First-principles data

formula	case	method	remark	shortest distance from the molecule's Mo to the surface's Co [angstrom]	shortest distance from the molecule's N to the surface's Co [angstrom]	maximum relative elongation of the molecule's Mo–N bonds on adsorption [%]	total Bader charge of the adsorbed molecule [e]
clean cobalt (0001) surface	tetrakis(dimethylamido)molybdenum adsorbed, in-plane cell area 0.84 nm²	r2SCAN+rVV10	crowded by its periodic images	2.64	2.00	15	-0.13